Calculated properties

[DD-r²SCANH] BiInO3 (Pna2_1, No. 33), -1.2% (001) biaxial strain: computed lowest direct bandgap = 4.897 eV
[HSE06] NaLiGa2Te4 (I-4, No. 82): computed lowest direct bandgap = 2.441 eV
[DD-RSH-CAM] K2LuInO4 (P2/m, No. 10): computed lowest direct bandgap = 5.962 eV
[B1WC] GeTiO4 (P2/c), on the lattice of GeSiO4: computed lowest direct bandgap = 4.562 eV